First-principles data

Task: estimate the r²SCAN+rVV10, against HSE06's band edges result for a bromine interstitial in Zn2Sn2SbP3 in C2, #5.
Answer: defect's donor level, below the conduction-band bottom 0.45 eV and defect's deepest level, from the nearer band edge 0.45 eV

Q: What does r²SCAN+rVV10 give for the (11-1) surface of Ga3Mo(NO2)4(NO3)16 in P1 (remark: perhaps lowered by a distortion)?
A: The surface energy is 0.18 J/m2.

Q: What does r2SCAN meta-GGA give for Sc3InO6 in Ia-3, #206?
A: The calculated band gap is 3.64 eV.

Task: estimate the HSE06 hybrid DFT result for SrLaCuSe3 in Pnma, #62.
Answer: calculated band gap 1.08 eV

Q: What does r²SCAN+rVV10 give for LiSc2Os in Fm-3m, #225?
A: The shear modulus is 39 GPa and the Young's modulus is 103 GPa.

Q: What does r²SCAN+U give for CaMo2O4(211) surface in Fd-3m, #227 (remark: may be polar)?
A: The surface energy is 1.62 J/m2.

Task: estimate the HSE06 hybrid DFT result for CaSiF6 in R-3.
Answer: calculated band gap 9.71 eV

Task: estimate the r2SCAN meta-GGA result for strontium orthogermanate in Pna2_1, #33.
Answer: shear modulus 45 GPa and Young's modulus 114 GPa

Task: estimate the r²SCAN+rVV10 result for ScPd2Au in Pmmn, #59.
Answer: density 11.61 g/cm³, energy above competing phases 59 meV/atom, cohesive energy 5.04 eV/atom and states at Fermi level 0.38 per eV per atom

Task: estimate the a learned potential, on slabs that it relaxed and DFT didn't result for Sc5Sn2Bi2 in Cmce, #64.
Answer: mean surface energy of the equilibrium shape, from slabs that a learned potential relaxed and DFT didn't 1.10 J/m², share of the equilibrium shape on its main form of face, from slabs that a learned potential relaxed and DFT didn't 26 %, flatness of the equilibrium shape, from slabs that a learned potential relaxed and DFT didn't 1.215, elongation of the equilibrium shape, from slabs that a learned potential relaxed and DFT didn't 1.04 and sphericity of the equilibrium shape, from slabs that a learned potential relaxed and DFT didn't 0.95

Q: What does r2SCAN meta-GGA give for Sr2ScMoO6 in P2_1/c, #14?
A: The largest atomic moment is 0.52 μB, the magnetisation is 0.09 T and the lead of parallel spins over the best other order is 6 meV per magnetic atom.

Q: What does r2SCAN meta-GGA give for the neutral nitrogen vacancy in Ta4Ga2N in Pbam, #55?
A: The change of the net moment by a vacancy is 0.00 μB.

Task: estimate the r²SCAN+rVV10 result for MgHgCd2S4(102) surface in I-42m, #121.
Answer: ionization energy 6.27 eV

Q: What does r2SCAN meta-GGA give for Zr15N16(-113) surface in P-1, #2?
A: The surface energy is 1.54 J/m2.

Q: What does r²SCAN+rVV10 give for Nb5Se2 in I4/mmm, #139?
A: The elongation of the equilibrium shape is 1, the flatness of the equilibrium shape is 5.71, the share of the equilibrium shape on its main form of face is 75 %, the mean surface energy of the equilibrium shape is 0.63 J/m², the formation energy of a 5 nm particle is -0.378 eV per atom and the sphericity of the equilibrium shape is 0.59.

Task: estimate the r²SCAN+U+rVV10 result for the (001) surface of Sr2NiMoO6 in I4/m (remark: from the mean of two faces 1.9 eV apart).
Answer: semilocal ionisation energy 5.39 eV and semilocal electron affinity 2.85 eV

Q: What does r²SCAN+rVV10 give for the (110) surface of CuInTe2 in I-42d?
A: The semilocal electron affinity is 4.14 eV and the semilocal ionisation energy is 4.78 eV.

Q: What does band alignment in G0W0 (on r²SCAN's bands) give for Er2MgSe4(101) surface in Pnma, #62 (against: water) (remark: about 1.5 eV less on a face of like energy)?
A: The margin for making hydrogen at pH 7 by G0W0 is 1.46 eV.

Task: estimate the r²SCAN+rVV10 result for HfSn2F8 in C2/m, #12.
Answer: density 5.15 g/cm³, energy above competing phases 45 meV/atom and cohesive energy 5.05 eV/atom

Task: estimate the r²SCAN+rVV10 result for Cu3VTe2Se2 in Cmm2, #35.
Answer: density 5.88 g/cm³, energy above competing phases 2 meV/atom and cohesive energy 3.86 eV/atom

Task: estimate the an optimally tuned hybrid (PBE-based) result for Ba2Sc2O5 in Ima2, #46.
Answer: tuned share of exact exchange at short range 24.0 % and spread of the Wannier function that it's tuned on 1.66 Å²

Q: What does r2SCAN meta-GGA give for FeCo6 in R-3, #148?
A: The density is 8.88 g/cm³, the energy above competing phases is 59 meV/atom, the cohesive energy is 4.72 eV/atom and the states at Fermi level is 0.73 per eV per atom.

Q: What does r2SCAN meta-GGA give for La4Ge5Si2(112) surface in P2/m, #10?
A: The surface energy is 0.75 J/m2.

Q: What does r2SCAN meta-GGA give for Ta4Mo3Fe(001) surface in Pmmm, #47?
A: The adsorption energy of H by r2SCAN is -0.98 eV, the adsorption energy of S by r2SCAN is -3.63 eV and the adsorption energy of H less that of S by r2SCAN is 2.65 eV.